Simulation summary

formula & system & method & remark & oxygen-17 quadrupolar coupling C_Q [MHz] \\
\hline
a-InGaZnO4 (cooling rate 270 K/ps) & O atom (bonded to 2 Ga and 1 Zn; 3.09 Å from the defect) at an O vacancy holding one H (charge +1; as H on metal; the missing O was bonded to 2 In, 1 Ga and 1 Zn; nearest metals Ga at 1.8 Å, Zn at 2.2 Å, In at 2.6 Å, In at 2.8 Å and Ga at 3.3 Å) & LAK on r²SCAN geometries & such values missed their lab check; a learned potential made the glass & 4.93 \\